## aqueous cleavage of the Sn-O bond of Sn(OH)3-OIn(OH)2(H2O) (a cluster model of an oxide of In, Ga, Zn or Sn, such as IGZO or ITO) by H2O2 (keeping its O-O bond), 3 additional explicit water molecules, 1 M etchant, pathway in which the metal first binds the incoming group
PBE0-D3(BJ)/SMD//B3LYP-D4 results
remark: this method missed its lab check; in ωB97M-V/SMD it lies below a neighboring minimum, so is no barrier from that side; includes the metal's uptake of water; the metal may hold too few waters; forms with a further bridge, which can be much lower, were left out
Gibbs free energy of the second transition state (H transfer) relative to the separated reactants at 25 °C: -81.2 kJ mol⁻¹

## aqueous Si-N scission with HF as the etching species (Si(NH2)3-N(CH3)SiH3 cluster for SiCN), with 3 extra explicit water molecules and 1 M etchant, via an associative route
LC-ωPBE-D3(BJ)/SMD//B3LYP-D4 results
remark: this method missed its lab check; in ωB97M-V/SMD it lies below a neighboring minimum, so is no barrier from that side
Gibbs free energy of the second transition state (H transfer) relative to the separated reactants at 25 °C: -8.8 kJ mol⁻¹

## aqueous Si-Si bond oxidation reaction SiH2(OH)-Si(SiH3)3 + H2O2 (cluster model of silicon), stepwise oxidative pathway, 1 M etchant, 3 added explicit waters
ωB97M-V/SMD//B3LYP-D4 results
remark: this method missed its lab check; in ωB97M-V/SMD it lies below a neighboring minimum, so is no barrier from that side
ΔG(separated reactants → TS2) at 25 °C with 2 H transfers in TS2: 69.4 kJ mol⁻¹

## Si–N scission by HF2⁻(aq) at Si(NH2)2-NH in cyclo-Si(NH2)2NH(SiH2NH) (Si3N4 cluster model), with 3 extra explicit water molecules and 1 M etchant, via an associative route
ωB97M-V/SMD//B3LYP-D4 results
remark: this method missed its lab check; in ωB97M-V/SMD it lies below a neighboring minimum, so is no barrier from that side
Gibbs free energy of TS2 (Si–N bond cleavage) relative to the separated reactants at 25 °C: -48.4 kJ mol⁻¹

## splitting of SiF3–CH3 (a cluster mimicking low-k organosilica) at the Si–C bond by F⁻ in water, 1 further explicit water, etchant at 1 mol/L, associative path
DLPNO-CCSD(T)/CBS//B3LYP-D4 plus ωB97M-V/SMD solvation results
remark: this method missed its lab check; the vibrations don't confirm a saddle; with so few waters the separated reactants lie too high, so the etchant seems too reactive
Gibbs free energy change ΔG on going from the separated reactants to the second TS (Si–O bond formation) at 25 °C: -8.6 kJ mol⁻¹

## the aqueous cleavage of the Si-N bond of SiF2-NH in the ring SiF2NH(SiH2NH)2 (a cluster model of silicon nitride) by acid hydrolysis with H3O⁺, 3 further explicit waters, etchant at 1 mol/L, associative path
ωB97M-V/SMD//B3LYP-D4 results
remark: this method missed its lab check; in ωB97M-V/SMD it lies below a neighboring minimum, so is no barrier from that side
Gibbs free energy of the second transition state (H transfer) relative to the separated reactants at 25 °C: 46.2 kJ mol⁻¹
G(TS4) − G(separated reactants) for H transfer at 25 °C: 25.1 kJ mol⁻¹
Gibbs energy of the sixth transition state relative to the separated reactants (2 H transfers, 25 °C): -0.8 kJ/mol

## aqueous cleavage of the Si-Si bond of Si(OH)-Si at a corner of a ten-atom cage cut from silicon and capped with H, as on a (111) face (a cluster model of silicon) by F⁻, with 3 extra explicit water molecules and 1 M etchant, via an associative route
ωB97M-V/C-PCM//B3LYP-D4 results
remark: this method missed its lab check; no saddle was found, so a constrained structure stands in for it
Gibbs energy change from the separated reactants to transition state 2 (Si–Si bond scission) at 25 °C: 46.1 kJ mol⁻¹

## HF-induced Si–O bond scission in Si(CH3)2(OH)–OH (low-k OSG cluster model) in water, with 3 extra explicit water molecules and 1 M etchant, via an associative route
LC-ωPBE-D3(BJ)/SMD//B3LYP-D4 results
remark: this method missed its lab check; in ωB97M-V/SMD it lies below a neighboring minimum, so is no barrier from that side
free energy of the second transition state (Si–O bond breaking and 2 hydrogen transfers) with respect to the isolated reactants at 25 °C: 79.7 kJ mol⁻¹

## aqueous Mo-O scission with NH3 as the etching species (MoO2(OH)-OMoO2OH cluster for MoO3), 3 additional explicit water molecules, 1 M etchant, pathway in which the metal first binds the incoming group
ωB97M-V/C-PCM//B3LYP-D4 results
remark: this method missed its lab check; the vibrations don't confirm a saddle; includes the metal's uptake of water; the metal may hold too few waters; forms with a further bridge, which can be much lower, were left out
Gibbs free energy of TS2 (Mo–O bond cleavage) relative to the separated reactants at 25 °C: -4.4 kJ mol⁻¹

## aqueous H2O2 oxidation of the Ge–H bond in the SiGe model cluster GeH(SiH3)F–H, stepwise oxidative pathway, 1 M etchant, 3 added explicit waters
ωB97M-V/SMD//B3LYP-D4 results
remark: this method missed its lab check; probably too high, as this functional overestimates saddles with a long O-O bond
ΔG(isolated reactants → TS2) at 25 °C (H-O forms while Ge-H and O-O break in TS2): 140.9 kJ mol⁻¹

## attack of aqueous F⁻ that breaks the Si–Si bond of the SiGe cluster model SiH(GeH3)2-SiH3, with 3 extra explicit water molecules and 1 M etchant, via an associative route
ωB97M-V/SMD//B3LYP-D4 results
remark: this method missed its lab check; no saddle was found, so a constrained structure stands in for it
Gibbs energy change from the separated reactants to transition state 2 (Si–Si bond scission) at 25 °C: 101.1 kJ mol⁻¹

## wet-etch step in which H3PO4 and H3O⁺ in water jointly break the Si-O bond of the SiO2 cluster model Si(OSiH3)2F-OSiH3, 1 M pre-complexed etchant, +3 explicit H2O, associative route
ωB97M-V/C-PCM//B3LYP-D4 results
remark: this method missed its lab check; in ωB97M-V/SMD it lies below a neighboring minimum, so is no barrier from that side
Gibbs free energy of the second transition state (H transfer) relative to the separated reactants at 25 °C: 57.5 kJ mol⁻¹

## the aqueous cleavage of the Si-Si bond of Si(SiH3)(SnH3)(OH)-SiH3 (a cluster model of SiGeSn) by OH⁻, 3 further explicit waters, etchant at 1 mol/L, associative path
LC-ωPBE-D3(BJ)/SMD//B3LYP-D4 results
remark: this method missed its lab check; in ωB97M-V/SMD it lies below a neighboring minimum, so is no barrier from that side
Gibbs energy change from the separated reactants to transition state 2 (Si–Si bond scission) at 25 °C: 38.7 kJ mol⁻¹

## the aqueous cleavage of the Si-C bond of Si(OH)3-CH2SiH3 (a cluster model of SiC or SiCO) by HF with H3O⁺, 3 further explicit waters, etchant at 1 mol/L, its parts already together, dissociative path
PBE0-D3(BJ)/SMD//B3LYP-D4 results
remark: this method missed its lab check; no saddle was found, so a constrained structure stands in for it
Gibbs energy of the second transition state relative to the separated reactants (Si-C breaks, 25 °C): 137.8 kJ/mol

## breaking of the Si–O bond by aqueous HF in a Si(NHSiH3)(OSiH3)(OH)-OSiH3 cluster representing silicon oxynitride, with 3 extra explicit water molecules and 1 M etchant, via an associative route
ωB97M-V/C-PCM//B3LYP-D4 results
remark: this method missed its lab check; in ωB97M-V/SMD it lies below a neighboring minimum, so is no barrier from that side
Gibbs free energy of the second transition state (H transfer) relative to the separated reactants at 25 °C: 44.2 kJ mol⁻¹
free energy at 25 °C of the third activated complex (cleavage of the Si-O bond) with the separated reactants taken as zero: 42.6 kJ mol⁻¹

## aqueous V-O scission with H3PO4 as the etching species (VO(OH)2-OVO(OH)2 cluster for V2O5), 3 additional explicit water molecules, 1 M etchant, pathway in which the metal first binds the incoming group
r2SCAN-D4/SMD//B3LYP-D4 results
remark: this method missed its lab check; in ωB97M-V/SMD it lies below a neighboring minimum, so is no barrier from that side; includes the metal's uptake of water; the metal may hold too few waters; forms with a further bridge, which can be much lower, were left out
Gibbs free energy of the second transition state (H transfer) relative to the separated reactants at 25 °C: 25.4 kJ mol⁻¹

## Sn-N scission by H3PO4 at an oxidized Sn nitride surface (aqueous, cluster model Sn(OH)3-NHSn(OH)3), 3 additional explicit water molecules, 1 M etchant, pathway in which the metal first binds the incoming group
PBE0-D3(BJ)/SMD//B3LYP-D4 results
remark: this method missed its lab check; no saddle was found, so a constrained structure stands in for it; includes the metal's uptake of water; the metal may hold too few waters; forms with a further bridge, which can be much lower, were left out
Gibbs free energy of TS2 (Sn–N bond cleavage) relative to the separated reactants at 25 °C: -52.1 kJ mol⁻¹

## the aqueous cleavage of the Si-O bond of Si(OH)3-OH by HF, 3 further explicit waters, etchant at 1 mol/L, associative path
ωB97M-V/SMD//B3LYP-D4 results
remark: this method missed its lab check; in ωB97M-V/SMD it lies below a neighboring minimum, so is no barrier from that side
Gibbs free energy of the second transition state (H transfer) relative to the separated reactants at 25 °C: 30.3 kJ mol⁻¹

## hydrolysis of the Si–F bond of Si(OH)F2-F in water, associative pathway in pure water, 3 extra explicit H2O
ωB97M-V/C-PCM//B3LYP-D4 results
remark: this method missed its lab check; in ωB97M-V/SMD it lies below a neighboring minimum, so is no barrier from that side
Gibbs free energy of the second transition state (H transfer) relative to the separated reactants at 25 °C: 16.6 kJ mol⁻¹

## aqueous cleavage of the Si-Si bond of Si(SiH3)(CH3)(OH)-SiH3 (a cluster model of silicon with carbon) by water, 3 additional explicit water molecules, pure water, direct pathway without an adduct
ωB97M-V/C-PCM//B3LYP-D4 results
remark: this method missed its lab check; in ωB97M-V/SMD it lies below a neighboring minimum, so is no barrier from that side
ΔG(separated reactants → TS2) at 25 °C with 2 H transfers in TS2: 83.7 kJ mol⁻¹

## wet-etch step in which HF and H3O⁺ in water jointly break the Si-O bond of the SiO2 cluster model Si(OSiH3)3-OSiH3, 1 M pre-complexed etchant, +3 explicit H2O, associative route
r2SCAN-D4/SMD//B3LYP-D4 results
remark: this method missed its lab check; in ωB97M-V/SMD it lies below a neighboring minimum, so is no barrier from that side
Gibbs free energy of the second transition state (H transfer) relative to the separated reactants at 25 °C: 64.4 kJ mol⁻¹
free energy at 25 °C of the third activated complex (cleavage of the Si-O bond) with the separated reactants taken as zero: 63.2 kJ mol⁻¹

## aqueous cleavage of the Ge-H bond of GeH(GeH3)2-H (a cluster model of germanium) by water (helped by ethylenediamine), with 3 extra explicit water molecules and 1 M etchant, via an associative route
ωB97M-V/SMD//B3LYP-D4 results
remark: this method missed its lab check; no saddle was found, so a constrained structure stands in for it
Gibbs free energy of TS2 (Ge–H bond cleavage) relative to the separated reactants at 25 °C: 148.6 kJ mol⁻¹

## Si–O bond scission in aqueous Si(OH)3-OSiH3, a molecular model of SiO2, by H2O with the aid of HF, with 3 extra explicit water molecules and 1 M etchant, via an associative route
LC-ωPBE-D3(BJ)/SMD//B3LYP-D4 results
remark: this method missed its lab check; in ωB97M-V/SMD it lies below a neighboring minimum, so is no barrier from that side
Gibbs free energy of the second transition state (H transfer) relative to the separated reactants at 25 °C: 79.2 kJ mol⁻¹
Gibbs free energy of TS3 (H transfer) relative to the separated reactants at 25 °C: 81.1 kJ mol⁻¹
Gibbs free energy of the fourth transition state (Si-O bond cleavage) relative to the separated reactants at 25 °C: 82.6 kJ mol⁻¹

## rupture of the silicon–oxygen bond of the low-k organosilicate model compound Si(CH3)(OH)2-OSi(OH)3 by the HF2⁻ anion in an aqueous medium, with 3 extra explicit water molecules and 1 M etchant, via an associative route
PBE0-D3(BJ)/SMD//B3LYP-D4 results
remark: this method missed its lab check; in ωB97M-V/SMD it lies below a neighboring minimum, so is no barrier from that side
Gibbs free energy of the second transition state (H transfer) relative to the separated reactants at 25 °C: 45.6 kJ mol⁻¹

## the aqueous cleavage of the Si-Si bond of SiH-Si across the dimer of a nine-atom cage cut from Si(100) and capped with H (a cluster model of silicon) by F⁻, 3 further explicit waters, etchant at 1 mol/L, associative path
LC-ωPBE-D3(BJ)/SMD//B3LYP-D4 results
remark: this method missed its lab check; no saddle was found, so a constrained structure stands in for it
Gibbs energy change from the separated reactants to transition state 2 (Si–Si bond scission) at 25 °C: 89.4 kJ mol⁻¹
free-energy change at 25 °C on going from the isolated reactants to the third transition state (formation of the Si-O bond): 102.4 kJ mol⁻¹

## the aqueous cleavage of the Si-N bond of Si(NHSiH3)2F-NHSiH3 (a cluster model of silicon nitride) by OH⁻ with N(CH3)4⁺, 3 further explicit waters, etchant at 1 mol/L, its parts already together, associative path
ωB97M-V/C-PCM//B3LYP-D4 results
remark: this method missed its lab check; in ωB97M-V/SMD it lies below a neighboring minimum, so is no barrier from that side
Gibbs free energy of the second transition state (H transfer) relative to the separated reactants at 25 °C: 7.9 kJ mol⁻¹

## the aqueous cleavage of the P-O bond of PO(OH)2-OSi(OH)3 (a cluster model of phosphosilicate glass) by water, 3 further explicit waters, in pure water, associative path
PBE0-D3(BJ)/SMD//B3LYP-D4 results
remark: this method missed its lab check; in ωB97M-V/SMD it lies below a neighboring minimum, so is no barrier from that side
Gibbs free energy of the second transition state (H transfer) relative to the separated reactants at 25 °C: 86.7 kJ mol⁻¹

## reaction of Si(NH2)2(OH)-NHSiH3 (SiN cluster model) with liquid water to break the Si-N bond, associative pathway in pure water, 3 extra explicit H2O
PBE0-D3(BJ)/SMD//B3LYP-D4 results
remark: this method missed its lab check; in ωB97M-V/SMD it lies below a neighboring minimum, so is no barrier from that side
ΔG(separated reactants → TS2) at 25 °C with 2 H transfers in TS2: 47.9 kJ mol⁻¹
G(TS4) − G(separated reactants) for H transfer at 25 °C: 21.2 kJ mol⁻¹

## aqueous Si-O scission with HF as the etching species (Si(OSiH3)F2-OSiH3 cluster for SiO2), with 3 extra explicit water molecules and 1 M etchant, via an associative route
LC-ωPBE-D3(BJ)/SMD//B3LYP-D4 results
remark: this method missed its lab check; in ωB97M-V/SMD it lies below a neighboring minimum, so is no barrier from that side
Gibbs free energy of the second transition state (H transfer) relative to the separated reactants at 25 °C: 35.0 kJ mol⁻¹

## the aqueous cleavage of the Ge-O bond of Ge(OH)3-OSiH3 (a cluster model of SiGe's oxide) by water, 3 further explicit waters, in pure water, associative path
LC-ωPBE-D3(BJ)/SMD//B3LYP-D4 results
remark: this method missed its lab check; in ωB97M-V/SMD it lies below a neighboring minimum, so is no barrier from that side
ΔG(separated reactants → TS2) at 25 °C with 2 H transfers in TS2: 49.1 kJ mol⁻¹
Gibbs free energy of TS3 (H transfer) relative to the separated reactants at 25 °C: 48.7 kJ mol⁻¹
Gibbs free energy of the fourth transition state (Ge-O bond cleavage) relative to the separated reactants at 25 °C: 47.6 kJ mol⁻¹

## the aqueous cleavage of the Si-Ge bond of SiH2(GeH3)-GeH3 (a cluster model of SiGe) by HF with acetic acid, 3 further explicit waters, etchant at 1 mol/L, its parts already together, associative path
ωB97M-V/SMD//B3LYP-D4 results
remark: this method missed its lab check; in ωB97M-V/SMD it lies below a neighboring minimum, so is no barrier from that side
Gibbs free energy of TS2 (Si–Ge bond cleavage) relative to the separated reactants at 25 °C: 87.3 kJ mol⁻¹
Gibbs free energy of TS3 (H transfer) relative to the separated reactants at 25 °C: 77.1 kJ mol⁻¹

## the aqueous cleavage of the Si-O bond of Si(OH)-O at a corner of the cage Si4O6, whose other corners bear H (a cluster model of SiO2) by water, 3 further explicit waters, in pure water, associative path
ωB97M-V/C-PCM//B3LYP-D4 results
remark: this method missed its lab check; in ωB97M-V/SMD it lies below a neighboring minimum, so is no barrier from that side
Gibbs free energy of the second transition state (H transfer) relative to the separated reactants at 25 °C: 47.3 kJ mol⁻¹